[r2SCAN+SOC] MgY4AuZn2 (space group R-3m), neutral Mg vacancy, 32-atom cell: density of states within about 0.4 eV of the Fermi level = 0.738 states/eV per atom
[PET-OMat-S (machine-learned potential)] AuCu3 (110) surface (space group Pmmm), 8.6 Å thick layer: surface energy = 1.2 J/m²
[LAK] Ba5SSe4 (100) surface (space group Immm), 9.2 Å thick layer: electron affinity = 1.8 eV
[r²SCAN] FeIr3Rh12 (space group P4/mmm): formation energy = 0.0 eV per atom
[PET-OMAD-S (machine-learned potential)] La2AlSi (space group Pmc21): lowest optical phonon at the zone centre (negative if imaginary) = 56.83 cm⁻¹
[r²SCAN] Ga6P3As2Sb (space group Pm), neutral Ga vacancy (site 3 of 6), 24-atom cell: mean outward shift of the defect site's first shell of neighbours = -0.353 Å, largest shift of a host atom = 0.863 Å
[GGA-PBEsol] TiTcPtAl (space group F-43m), neutral missing Pt atom, relative to the pure elements, supercell of 32 atoms: formation energy = 4.3 eV
[GGA-PBEsol] Sn2TeSeO10 (space group C2): onset of strong absorption (10 per μm) = 2.585 eV, reflectance at 589 nm = 16.02 %, refractive index at 589 nm = 2.316, extinction coefficient at 589 nm = 0.189, refractive index at 193 nm = 2.049, extinction coefficient at 193 nm = 0.604
[HSE] Ge (100) surface (space group P4_2/mnm), H-terminated 11.2 Å slab: ionization energy = 5.4 eV
[HSE] K2TiRuO6 (space group Fm-3m), neutral missing K atom, relative to the pure elements, supercell of 40 atoms (remark: doubtful: it includes the strain energy of another functional's geometry): formation energy = 4.0 eV
[revTPSS] HgSbTeI (010) surface (space group Cm), 8.5 Å thick layer: ionization energy = 5.1 eV
[GGA-PBEsol] CsSnBi (10-10) surface (space group P6_3mc), 15.8 Å thick layer: surface energy = 0.4 J/m²
[OFR2] Pd2CuSn (space group P4/mmm), neutral Sn on the Pd site, relative to the pure elements, supercell of 32 atoms (remark: doubtful: it includes the strain energy of another functional's geometry): formation energy = 1.8 eV
[GGA-PBEsol] Sc2HfFe9 (space group R-3m), neutral Fe-on-Sc antisite, 36-atom cell: mean outward shift of the defect site's first shell of neighbours = -0.041 Å, largest shift of a host atom = 0.070 Å
[rVV10] ZrVSe4 (space group P2/m), 2D sheet, 2-layer-thick film: cleavage energy = 0.5 J/m²
[SG4] Pd2AuZn (space group P4/mmm), Hg at the Au position, on 1 of 8 sublattice sites: density of states within about 0.4 eV of the Fermi level = 0.276 states/eV per atom